1. orthorhombic Fe2Ni5Rh (Pbam, #55): DFT-r2SCAN net magnetic moment μ 1.33 μB per atom